| crystal | space group | system | method | remark | result |
|---|---|---|---|---|---|
| RuAl | Pm-3m | unsupported (111) film with a thickness of 0.43 nm, made, 5 atomic planes, top and bottom surfaces terminated by aluminum | RPBE on rescaled r2SCAN geometries | this method missed its lab check on elements' work functions | work function 4.44 eV |
| methylated amorphous SiO2 with 2.8 Si-CH3/nm² and 1.4 OH/nm² (model of SiOCH) | - | reaction [C3H8Si]H* + RuO4 → [C3H8Si]ORuO2(OH)* at a full inhibitor layer of (dimethylamino)trimethylsilane (bound by SiMe3(NMe2) + H* → SiC3H9* + C2H7N; 0.7 per nm²), 1.45 nm² of surface per supercell | HSE06-D3(BJ)//r2SCAN+rVV10 | not checked against measurements; one patch of a glass that a learned potential made; the slab may have a lower form | adsorbed-product state energy with respect to the isolated reactants -1.63 eV |
| α-Si3N4 | - | Fe at the Si position (Fe_Si), 6c Wyckoff site, 4 N neighbors at an average of 1.74 Å, chemical potentials referenced to the elemental phases (Δμi = 0) | HSE06 | a hybrid suits this metal reservoir poorly; not checked against measurements | formation energy ΔEf with the Fermi level at the center of the bandgap 2.85 eV; defect charge state q (EF at midgap) -1 e; energy of formation for net charge +1 with the electron chemical potential at the VBM 4.76 eV; energy of formation for net charge 0 with the electron chemical potential at the VBM 4.83 eV; energy of formation for net charge -1 with the electron chemical potential at the VBM 5.92 eV; energy of formation for net charge -2 with the electron chemical potential at the VBM 9.90 eV |
| intermediate in the aqueous cleavage of the Si-C bond of SiF3-CH2CH2SiH3 (a cluster model of SiC or SiCO) by water | - | 3 further explicit waters, in pure water, associative path; at this point: adduct | ωB97M-V/SMD//B3LYP-D4 | - | Wiberg bond order between the central Si and the leaving C 0.74; q_IAO(central Si) 1.92 e; IAO charge on the leaving C -0.73 e; Wiberg bond index (WBI) for the new Si-O bond 0.65 |
| amorphous In-Ga-Zn-O (In:Ga:Zn = 2:2:1) | - | In atom (bonded to 5 O at 2.07 to 2.28 Å), quenched, defect-free, sample ID 6 | r2SCAN | such values missed their lab check, which had only other elements; a learned potential made the glass | ¹¹⁵In quadrupolar coupling constant C_Q -202 MHz; EFG asymmetry parameter η 0.85 |
| bare GaN(10-10) | - | etch step (*N)2(*NH)GaCl → the surface without it + GaCl(g) (GaCl leaving; once the site has reacted with 1 HCl), 0.99 nm² cell | r2SCAN+rVV10 | - | change in outward dipole moment per cell after the reaction step and removal of any gaseous product, relative to the surface before the step 0.45 e Å |
| amorphous InGaZnO4 cooled from the melt at 3 K/ps | - | O atom (bonded to 1 In, 1 Ga and 2 Zn; to 1 In, 1 Ga and 1 Zn without the defect; 3.69 Å from the defect) at an O vacancy holding one H (charge +1; as H on metal; the missing O was bonded to 1 In, 1 Ga and 2 Zn; nearest metals Zn at 1.7 Å, Zn at 1.8 Å, Ga at 2.1 Å, In at 3.0 Å and Zn at 3.2 Å) | r2SCAN | not checked against measurements; a learned potential made the glass; includes a lasting rearrangement of the glass; without the cell's charged background, about 0.2 eV higher per unit of positive charge; with the core hole its sign may differ | ΔEB(O 1s, initial state) with respect to the pristine-film O average -0.42 eV; initial-state oxygen 1s core-electron binding energy minus that of the same atom without the defect 0.10 eV |
| TiSi(210) surface reaction SiH4* → SiH3* + H* (Si-terminated slab, cell edges b < c < a) | - | - | optB88-vdW//rev-vdW-DF2 | the same calculation in rev-vdW-DF2 missed its lab check | reaction barrier measured from the adsorbed reactant 0.30 eV; apparent activation barrier, referenced to the gas-phase reactant -0.74 eV |
| gas-phase reaction Mo(OMe)5 → MoH(OMe)4 + HCHO | - | - | ωB97M(2)//PBE0-D3(BJ) | not checked against measurements | ΔrH(298 K) 198.7 kJ/mol |
| RuO(OH)* dissociation into RuO* and OH* on Ru(10-11) | - | - | RPBE//rev-vdW-DF2 | - | reaction barrier measured from the adsorbed reactant 0.66 eV |
| an O vacancy in amorphous In-Ga-Zn oxide (In:Ga:Zn = 5:1:6) | - | 162-atom sample no. 4, Fermi level at the conduction band minimum, against ½O2 | DD-PBE0 | a learned potential made the glass; not checked against measurements | ΔEf(min) + ΔEm(long-range) for charge state +2 4.09 eV |
| amorphous MoO3 with an OH density of 4.1 nm⁻², as a model of native Mo oxide | - | reaction O-[C6H11]* + MoCl5 → O-MoCl4* + [C6H11]Cl at a full inhibitor layer of 3-hexyne (bound by hexyne + H* → C6H11*; 2.7 per nm²), less one molecule per cell,, 1.46 nm² supercell, gas pressure 10 Pa | transition-state theory on rev-vdW-DF2//r2SCAN+rVV10 | not checked against measurements; from a constrained structure, not a true saddle; one patch of a glass that a learned potential made; with estimated vibrations | lg(k/s⁻¹) for the reaction starting from the adsorbed state, 400 °C -2.3 |
| gas-phase CO⁺ formation via e⁻ + RhF(CO)2 → RhF(CO) + CO⁺ + 2e⁻ | - | - | r2SCAN-D4//ωB97X-D3(BJ) | not checked against measurements; a ground state's spin is unsure | thermochemical threshold at 0 K 16.02 eV |
| SiCl3CH3* dissociation to SiCl2CH3* + Cl* on the NiSi(111) surface exposing both Ni and Si | - | - | optB88-vdW//rev-vdW-DF2 | not checked against measurements | ΔEr (each adsorbed species calculated separately) -1.36 eV |
| Ga(OH)2 + Cl⁻ channel of DEA to gaseous GaCl(OH)2 | - | - | B2GP-PLYP-D3(BJ)//ωB97X-D3(BJ) | not checked against measurements | thermochemical threshold at 0 K 0.74 eV |
| gaseous GaClI | - | name: chloroiodogallium | CCSD(T)//ωB97X-D3(BJ) | not checked against measurements; probably a little low, as the bonds to iodine come out too short | E(neutral) − E(anion) with both at the neutral equilibrium geometry 2.47 eV; vertical electron detachment energy of the anion 3.57 eV |
| fluorinated cubic bixbyite In2O3(111) (initial bridging F density 3.4 nm⁻²) at an adsorbed HF coverage of 0.6 nm⁻² | - | periodic surface cell, 1.78 nm² in area | r2SCAN+rVV10 | - | mean net atomic charge (Bader) of added F with 3 In neighbours -0.79 e; mean bonded F-In interatomic distance, added F attached to 3 In 2.371 Å |
| the gas-phase ion-pair formation e⁻ + ZrCpBr2 → ZrBr2⁺ + Cp⁻ + e⁻ | - | - | ωB97M-V//ωB97X-D3(BJ) | not checked against measurements | thermochemical threshold at 0 K 10.18 eV |
| pristine p(2×2)-reconstructed Si(100) with buckled dimers | - | N atom (in C6H18N3Sn; bonded to 2 C and Sn, and to Si of the surface; one of 2 alike) of reacted Sn(NMe2)4 (split into C6H18N3Sn (on Si) and C2H6N (on Si)), areal coverage of 0.85 per square nanometer | r2SCAN ΔSCF on r2SCAN+rVV10 geometries | not checked against measurements; other products may be lower | N 1s XPS peak shift in binding energy, referenced to the N site bonded to 2 C and Sn in the gas-phase TDMASn precursor 0.96 eV; N 1s core-electron binding-energy shift excluding final-state relaxation, relative to N coordinated by 2 C and Sn in gas-phase Sn(NMe₂)₄ 2.75 eV; final-state (screening) part of the N 1s shift (relative to N bonded to 2 C and Sn in gaseous Sn(NMe2)4) -1.79 eV |
| bulk solid CaF2 | Fm-3m | etch reaction CaF2(s) + 2 Hacac(g) → Ca(acac)2(g) + 2 HF(g) | HSE06-D3(BJ)//r2SCAN+rVV10 | only r2SCAN+rVV10 has a lab check's verdict | total reaction energy per atom removed 3.30 eV |
| Mo5Si3 | I4/mcm | jump of one host Mo atom into a neighboring Mo vacancy, 2.45 Å jump with fractional vector 0, 0, -0.5, from the 4b Mo site to an equivalent one | LAK + a wind-force scattering model | the same calculation in r2SCAN missed its lab check; its sign is often wrong in transition metals | electron-wind parameter K = ρZ_wind for I ∥ jump vector, counted negative when the wind drives the atom along the electron flow -176 micro-ohm cm |
| amorphous In-Ga-Zn-O (In:Ga:Zn = 2:3:1) | - | Ga atom (neighbours O at 1.85, 1.86, 1.86 and 1.86 Å; nearest metal Zn at 2.99 Å; 2.24 Å from the defect) at an O vacancy (charge +2; the missing O was bonded to 1 In, 2 Ga and 1 Zn; nearest metals Ga at 1.9 Å, Ga at 2.2 Å, Zn at 2.3 Å, In at 2.7 Å and Ga at 3.0 Å) | r2SCAN | such values missed their lab check; a learned potential made the glass | ⁷¹Ga quadrupole coupling constant (C_Q) 16.6 MHz; EFG asymmetry parameter η 0.72 |
| surface reaction cyclo[CH2CH2CH2CH2CH](ads) → cyclo[CH2CH2CH2CHCH](ads) + H(ads) on Rh(211) | - | - | RPBE//rev-vdW-DF2 | not checked against measurements | ΔEr (each adsorbed species calculated separately) -0.47 eV |
| the gas-phase reaction AsH2(nPr) → AsH3 + propene | - | - | transition-state theory on CCSD(T)//PBE0-D3(BJ) | not checked against measurements | log10 of the high-pressure-limit rate constant in s⁻¹ at 200 °C -15.2; log10 of the high-pressure-limit rate constant in s⁻¹ at 300 °C -10.1; log10 of the high-pressure-limit rate constant in s⁻¹ at 400 °C -6.6 |
| S-decorated O vacancy near the interface of amorphous HfO2 on amorphous In3GaZn2O8 | - | depth in a-HfO2 = 0.1 Å, relative to interface 1 | HISS | one site in one model; includes a wider rearrangement of the stack; the same calculation in HSE06 missed its lab check | +4/+2 trap level above the valence band edge of amorphous In3GaZn2O8 1.97 eV; +2/0 trap level above the valence band edge of amorphous In3GaZn2O8 2.08 eV |
| amorphous ZrO2 | - | one He atom, at one cell's lowest site, centred 2.2 Å from the nearest atom of the undisturbed glass, closest contact He to O 2.33 Å | r2SCAN on r2SCAN+rVV10 geometries | not checked against measurements; a learned potential made the glass | E(host + dissolved gas) − E(host) − E(free gas) 0.40 eV |
| gaseous Pt(C8H8F6NO2)2 (C8H8F6NO2 has SMILES COCCN=C(C=C([O-])C(F)(F)F)C(F)(F)F) | - | from the crystal with space group P-1, 2 formula units per primitive cell, hypothetical packing copied from the Pd analogue, an ordered model of a disordered crystal | r2SCAN on an unrelaxed geometry taken from a crystal | - | energy of the S = 1 state relative to the S = 0 state 206 kJ/mol |
| rutile cell of 8 TiO2 formula units with 2 Ti replaced with Ga and 1 O atom removed | - | most stable candidate in the search, 0% biaxially strained (110) layer with monoclinic Cm symmetry | LDA | not checked against measurements; for one orientation of the dopants | total-energy difference (strained minus stress-free cell) 0.0 meV per formula unit; mean in-plane stress (positive for tension) 0.0 GPa |
| freestanding (111)-oriented Hf0.5Zr0.5O2 thin film 5 cation layers thick, cut from the ferroelectric orthorhombic Pca2_1 phase | - | P along c, Hf and Zr ordered on alternate planes, F⁻ adsorption on the positive side and F-for-O substitution on the negative side, 2 of each per 45 Å² | PBEsol on r2SCAN+rVV10 geometries | not checked against measurements; includes the effect of the field from its faces' net charge; it may have no barrier to the lower form; only metastable | slab excess energy over the bulk crystal and isolated HF and H2O at 0 K, divided by the combined area of both faces 0.489 J/m²; energy with respect to the bulk monoclinic (P21/c) phase and isolated HF and H2O molecules at 0 K 193.7 meV per cation; reaction energy per pair of surface charges added to the bare film, consuming HF and releasing H2O (negative = favorable) -2.441 eV |
| tetragonal polymorph of HfO2 (P42/nmc) with 6.25% of its cation sites taken by Y and 6.25% by Ta | - | fully relaxed Hf28Y2Ta2O64 supercell, one special quasi-random structure | HSE06 on r2SCAN+rVV10 geometries | the same calculation in r2SCAN+rVV10 missed its lab check; the tetragonal cell is distorted, and is tetragonal only on average | ΔE relative to the polar Pca2_1 phase 51.3 meV per formula unit |
| MnP-type NiSi(010) / about 10 Å of melt-quenched TiN / MnP-type NiSi(010) junction | - | most stable of 3 small samples, stacking sequence given bottom to top, close-packed rows aligned | PBEsol | the same calculation in r2SCAN missed its lab check; a learned potential made the glass | rigid W_sep at the weakest rigid cut 3.32 J/m²; work of separation with relaxation, at the weakest rigid cut 2.62 J/m²; rigid work of separation (between the lower NiSi and the TiN) 3.71 J/m²; rigid work of separation (between the TiN and the upper NiSi) 3.32 J/m² |
| bare (0001) surface of α-Al2O3 | - | ordered monolayer of the thiol C12H10S (R-SH → RS* + H*, R = biphenyl-4-yl, H* on a surface anion), grafting density 3.41 molecules/nm², 2 per simulation cell | r2SCAN+rVV10 on rev-vdW-DF2 geometries | this kind of calculation missed its lab check; such changes were mostly too negative | work function shift relative to the uncoated surface, from the vacuum potential step in the absence of band bending 0.68 eV |